Calculated properties

Q: What does DFT (r2SCAN) give for carbon interstitial near the interface of nitrided SiO₂ on polar 4H-SiC surfaces (5.6 Å into the amorphous SiO2 from interface 1, the Si face, (0001), of 4H-SiC against nitrided SiO2, bonded to 1 O + 1 Si at charge +2, bonded to 1 O + 2 Si at charge -1) (remark: one site in one model; shallow levels aren't counted; includes a wider rearrangement of the stack)?
A: The thermodynamically stable charge state over the entire 4H-SiC band gap is 0.00 e.